Relaxed structures from a DFT study of interstitial F in amorphous Ga-Zn oxide (Ga:Zn = 1:1)

They can include metastable forms and reference structures, such as a clean host or a free molecule. Learned potentials proposed many of the starting structures, and made any amorphous part.

A periodic cell (FGa36O90Zn36, charge -1), relaxed in r2SCAN:
163
Lattice="12.5286 0 0 0 12.5286 0 0 0 12.5286" pbc="T T T"
Ga 11.903 6.235 0
Zn 9.07 4.53 0.123
O 8.817 10.091 0.081
O 2.344 2.554 0.288
O 1.523 8.685 0.367
O 4.379 0.549 0.454
O 7.44 1.087 0.467
Ga 11.786 3.041 0.532
Ga 2.859 7.36 0.492
O 9.92 2.814 0.614
O 3.374 5.397 0.598
O 4.362 8.494 0.782
O 0.008 4.766 1.016
O 12.09 10.501 1.049
O 5.622 3.835 1.098
O 11.448 7.525 1.225
Ga 6.882 6.502 1.439
Ga 0.211 8.847 1.626
Ga 7.915 9.8 1.642
Zn 6.324 2.225 1.747
O 7.952 7.945 1.693
Zn 9.089 1.397 1.754
O 8.393 5.39 1.773
Zn 11.977 12.325 1.829
O 12.339 1.955 1.893
Zn 9.721 7.185 2.041
Ga 4.286 4.678 2.146
O 6.155 10.319 2.112
O 2.023 6.928 2.243
Ga 4.405 9.686 2.162
O 10.025 12.377 2.169
Zn 1.731 2.263 2.334
Zn 4.192 0.202 2.432
Ga 1.211 5.296 2.41
O 3.254 11.05 2.388
O 5.452 6.269 2.57
O 2.541 4.081 2.763
O 6.02 0.719 2.959
O 7.963 2.574 3.005
O 8.615 10.195 3.298
O 3.094 1.429 3.4
Ga 8.543 4.321 3.355
O 0.684 9.111 3.416
O 0.528 12.261 3.444
Zn 11.237 2.691 3.497
O 10.327 4.329 3.606
O 5.092 3.775 3.676
Zn 1.804 10.886 3.68
Zn 6.589 11.274 3.735
O 10.306 7.531 3.845
O 4.031 8.726 3.766
Ga 5.397 7.497 3.947
Ga 9.665 11.766 3.864
Zn 2.115 7.841 3.974
O 0.451 5.392 4.106
Ga 7.044 1.508 4.377
O 10.6 1.03 4.534
O 0.414 2.509 4.505
Ga 3.929 2.559 4.545
Zn 8.743 8.571 4.462
Zn 11.581 8.972 4.504
Zn 11.126 5.898 4.635
O 6.814 8.337 4.635
O 8.004 12.4 4.649
O 7.623 5.244 4.667
Ga 12.447 0.737 4.812
O 10.716 10.645 4.896
Ga 5.844 4.848 4.971
Ga 1.193 4.04 5.16
O 4.718 6.315 5.191
O 5.353 1.689 5.438
O 5.601 11.189 5.412
Zn 4.232 9.841 5.527
O 2.474 10.604 5.485
O 2.92 3.632 5.608
O 7.845 2.405 5.863
O 2.231 7.595 5.903
Zn 9.571 1.595 6.165
O 11.932 7.929 6.163
Zn 4.671 0.045 6.349
O 10.456 5.477 6.443
Zn 8.552 5.846 6.399
O 8.937 7.873 6.385
O 0.071 0.02 6.5
Zn 7.511 11.71 6.49
O 5.633 4.079 6.584
Zn 6.861 8.202 6.572
Ga 3.787 6.992 6.671
Zn 10.92 11.213 6.707
O 2.902 0.485 6.856
O 0.812 4.496 6.913
Ga 1.673 11.526 6.867
Ga 6.37 2.402 7.014
O 4.74 8.556 6.988
O 10.92 2.589 7.107
Ga 0.97 8.314 7.082
O 9.351 12.388 7.152
Ga 11.539 4.288 7.324
Ga 10.509 7.989 7.337
O 6.917 6.391 7.438
O 0.527 10.102 7.416
Zn 2.776 4.094 7.515
O 7.159 9.968 7.487
O 6.382 0.551 7.59
Zn 12.004 1.297 7.951
O 3.833 5.718 7.984
O 10.332 9.808 7.972
Ga 5.672 5.11 8.148
O 3.798 2.634 8.376
Ga 2.514 1.274 8.516
Zn 5.431 9.394 8.591
Ga 8.627 9.876 8.609
O 0.969 2.206 8.805
O 6.394 3.251 8.775
O 1.343 7.755 8.762
O 1.799 11.887 8.828
O 4.862 11.233 8.919
O 10.909 7.333 9.008
Zn 9.525 0.276 9.069
O 8.903 5.29 9.135
Zn 12.426 10.841 9.124
O 11.694 4.495 9.182
Ga 6.437 12.211 9.239
O 11.483 0.017 9.322
Zn 7.704 6.811 9.3
Zn 8.222 3.559 9.535
O 8.087 11.413 9.628
Ga 4.959 2.369 9.794
O 8.285 8.549 9.831
Ga 3.301 11.552 9.84
O 9.105 1.913 9.878
O 6.015 5.762 9.867
Ga 10.523 5.759 9.857
Ga 0.481 3.52 10.009
Zn 1.972 6.411 9.971
Zn 12.368 8.225 10.036
O 3.372 0.914 10.298
O 1.985 4.466 10.429
O 5.596 8.681 10.369
O 6.077 1.009 10.482
O 12.095 9.976 10.819
Ga 5.129 7.001 10.9
Zn 12.222 0.629 11.03
O 4.609 3.608 11.106
O 0.296 6.654 11.074
Zn 7.57 9.815 11.146
O 3.342 7.091 11.172
O 2.992 10.513 11.232
O 12.224 2.579 11.362
O 7.707 3.751 11.523
Zn 8.607 1.841 11.655
O 10.344 5.627 11.716
O 6.114 10.966 11.733
Zn 4.615 9.714 11.77
Ga 2.968 4.043 11.937
Ga 6.068 4.421 11.897
Zn 1.185 10.461 12.032
F 10.61 12.514 12.004
Ga 2.748 0.898 12.118
O 1.166 12.489 12.131
Ga 6.011 0.172 12.205
Zn 10.658 10.49 12.248
O 6.204 6.257 12.296

A periodic cell (FGa36O90Zn36, charge -1), relaxed in HSE06:
163
Lattice="12.5286 0 0 0 12.5286 0 0 0 12.5286" pbc="T T T"
Ga 11.9 6.234 0.007
Zn 9.071 4.534 0.123
O 8.828 10.085 0.093
O 2.357 2.55 0.271
O 4.377 0.542 0.443
O 1.529 8.681 0.377
O 7.428 1.088 0.458
Ga 11.781 3.046 0.541
Ga 2.866 7.363 0.499
O 9.918 2.812 0.614
O 3.374 5.396 0.597
O 4.358 8.503 0.784
O 0.004 4.771 1.023
O 5.609 3.825 1.097
O 12.098 10.497 1.054
O 11.454 7.528 1.225
Ga 6.886 6.503 1.43
Ga 0.217 8.847 1.625
Ga 7.916 9.794 1.646
Zn 9.073 1.388 1.744
Zn 6.327 2.222 1.748
O 7.957 7.941 1.679
O 8.384 5.385 1.772
O 12.344 1.971 1.899
Zn 11.968 12.313 1.854
Zn 9.726 7.198 2.043
Ga 4.288 4.685 2.139
O 6.16 10.307 2.116
O 2.026 6.921 2.245
Ga 4.412 9.684 2.165
O 10.023 12.385 2.188
Zn 1.748 2.275 2.298
Zn 4.189 0.205 2.421
Ga 1.214 5.295 2.414
O 3.269 11.044 2.404
O 5.458 6.275 2.56
O 2.546 4.085 2.747
O 6.017 0.718 2.963
O 7.956 2.571 3.006
Ga 8.537 4.316 3.347
O 8.611 10.195 3.297
O 3.098 1.441 3.382
O 0.687 9.108 3.413
Zn 11.247 2.69 3.511
O 0.522 12.255 3.46
O 10.318 4.319 3.592
O 5.09 3.79 3.672
Zn 1.81 10.891 3.686
Zn 6.587 11.279 3.732
O 10.311 7.529 3.846
O 4.045 8.72 3.764
Ga 5.405 7.491 3.942
Ga 9.658 11.763 3.872
Zn 2.123 7.847 3.972
O 0.45 5.369 4.103
Ga 7.042 1.504 4.376
O 10.599 1.026 4.544
O 0.403 2.498 4.535
Ga 3.929 2.57 4.524
Zn 8.751 8.574 4.467
Zn 11.59 8.967 4.512
Zn 11.12 5.88 4.625
O 6.824 8.316 4.629
O 8.002 12.4 4.646
O 7.623 5.227 4.664
Ga 12.44 0.73 4.821
O 10.701 10.635 4.897
Ga 5.846 4.846 4.97
Ga 1.186 4.027 5.166
O 4.728 6.316 5.186
O 5.348 1.703 5.427
O 5.591 11.198 5.406
Zn 4.233 9.84 5.525
O 2.48 10.617 5.493
O 2.918 3.633 5.589
O 7.838 2.392 5.863
O 2.235 7.602 5.908
Zn 9.572 1.596 6.173
O 11.935 7.941 6.18
Zn 4.663 0.063 6.335
O 10.462 5.454 6.434
Zn 8.561 5.849 6.388
O 8.947 7.87 6.389
O 0.067 0.01 6.503
Zn 7.498 11.718 6.491
O 5.64 4.083 6.582
Zn 6.865 8.198 6.565
Ga 3.794 6.997 6.659
Zn 10.9 11.217 6.705
O 2.897 0.482 6.872
O 0.813 4.471 6.915
Ga 1.671 11.525 6.873
Ga 6.367 2.405 7.007
O 4.745 8.553 6.982
O 10.914 2.585 7.13
Ga 0.976 8.313 7.091
O 9.338 12.39 7.156
Ga 11.541 4.28 7.33
Ga 10.512 8.004 7.344
O 6.929 6.39 7.439
O 0.546 10.098 7.432
Zn 2.798 4.097 7.494
O 7.156 9.965 7.479
O 6.364 0.558 7.587
Zn 12.016 1.295 7.952
O 3.847 5.72 7.961
O 10.318 9.813 7.972
Ga 5.679 5.12 8.14
O 3.789 2.636 8.383
Ga 2.513 1.276 8.524
Zn 5.429 9.397 8.587
Ga 8.615 9.878 8.602
O 0.968 2.195 8.833
O 6.388 3.253 8.764
O 1.336 7.746 8.765
O 1.803 11.887 8.831
O 4.862 11.231 8.927
O 10.894 7.334 9.01
Zn 9.524 0.275 9.074
Zn 12.446 10.86 9.134
O 11.701 4.503 9.184
O 8.909 5.289 9.154
Ga 6.426 12.218 9.231
O 11.48 0.021 9.324
Zn 7.707 6.808 9.305
Zn 8.211 3.562 9.537
O 8.071 11.414 9.615
Ga 4.962 2.381 9.787
O 8.269 8.561 9.825
Ga 3.302 11.554 9.838
O 9.077 1.907 9.875
O 6.011 5.767 9.859
Ga 10.528 5.76 9.861
Ga 0.48 3.524 10.016
Zn 1.961 6.421 9.997
Zn 12.36 8.218 10.031
O 3.374 0.909 10.29
O 1.977 4.47 10.442
O 5.579 8.669 10.359
O 6.062 1.01 10.473
O 12.106 9.972 10.815
Ga 5.127 6.995 10.896
Zn 12.221 0.645 11.033
O 4.611 3.612 11.102
O 0.282 6.657 11.082
Zn 7.591 9.841 11.148
O 3.347 7.084 11.184
O 3.001 10.517 11.228
O 12.222 2.594 11.373
O 7.701 3.758 11.53
Zn 8.604 1.864 11.657
O 10.347 5.628 11.719
O 6.12 10.968 11.737
Zn 4.621 9.709 11.758
Ga 2.973 4.046 11.935
Ga 6.063 4.417 11.907
Zn 1.194 10.456 12.029
F 10.619 12.508 12.01
Ga 2.754 0.895 12.102
O 1.177 12.49 12.11
Ga 6.005 0.173 12.192
Zn 10.672 10.486 12.248
O 6.2 6.25 12.294
